Computed values

Calculations on CuGa₂PS₂ (I4̄m2) (+4.5% axial strain in the [001] direction) with AM05 yield an effective mass of electrons of 0.13 m0.
Calculations on Sr4SeTe3 (Cmmm) (+2.4% uniaxial strain along [100], other dimensions held) with DFT-r2SCAN (remark: doubtful) yield an effective mass of electrons of 0.37 m0.
Calculations on wurtzite BeSe (P63mc) with DFT-PBEsol yield an effective mass of electrons of 0.39 m0.
With r2SCAN+D3(BJ), we obtain for CFN (P4/nmm) an effective mass of electrons of 0.71 m0.
Calculations on Cd₄Mg₃S₆Se (R3m) with DFT-r2SCAN yield an effective mass of electrons of 0.22 m0.
Calculations on SrO2 (I4/mmm) (at 9 GPa) with MVS yield an effective mass of electrons of 0.56 m0.
With DFT-PBEsol, we obtain for Sr2Ca4SeTe5 (C2/m) (+2% uniaxial strain along [010]) (remark: doubtful) an effective mass of electrons of 0.35 m0.
With GLLB-SC, we obtain for F₃GaH₃N (Aem2) an effective mass of electrons of 0.61 m0.
With DFT-r2SCAN, we obtain for C13H11Br2N2Sb (Cm) (+2% biaxial strain in the (001) plane) (remark: doubtful) an effective mass of electrons of 3.80 m0.
With LAK, we obtain for Al₃AsInSb₃ (R3m) an effective mass of electrons of 0.11 m0.
Calculations on MgO₃Sn₂ (Pmn2₁) (+2% equibiaxial strain in (001)) with LAK (remark: doubtful) yield an effective mass of electrons of 0.47 m0.
With rVV10, we obtain for HfSHCl (R3m) an effective mass of electrons of 0.79 m0.
With DFT-PBEsol, we obtain for Br₃ClCuGa (P1) an effective mass of electrons of 0.41 m0.
With DFT (LDA), we obtain for C4H5BrClN3 (P-1) (at 1 GPa) (remark: doubtful) an effective mass of electrons of 3.76 m0.
Calculations on Cd3Mg2Se4Te (Imm2) with DFT-r2SCAN yield an effective mass of electrons of 0.15 m0.
With DFT-PBEsol, we obtain for double perovskite NbO₆Sr₂Y (pressurized to 8 GPa) an effective mass of electrons of 0.80 m0.
With DFT-PBEsol, we obtain for Mg₄Mo₃N₈W (Imm2) (-3% biaxial strain parallel to (001), zero out-of-plane strain) an effective mass of electrons of 0.57 m0.
With optB88-vdW, we obtain for In₂N₄ScY (Pmm2) an effective mass of electrons of 0.25 m0.
Calculations on Br₂I₂Li₂Zn (P1) (+1% axial strain in the [010] direction) with DFT-r2SCAN yield an effective mass of electrons of 0.42 m0.
Calculations on ZrGeO4 (P4/nbm) (-1% biaxial strain in the (001) plane) with AK13 yield an effective mass of electrons of 1.32 m0.
With DFT-PBEsol, we obtain for K2Na2PoSe (P4/nmm) an effective mass of electrons of 0.18 m0.
With GLLB-SC, we obtain for Zn2Cd4Se3Te3 (Cm) an effective mass of electrons of 0.09 m0.
With DFT-r2SCAN, we obtain for Ba₄CuO₅ (I4/m) (remark: doubtful) an effective mass of electrons of 2.17 m0.
Calculations on AlAsO₄ (Cmcm) with DFT (LDA) yield an effective mass of electrons of 0.39 m0.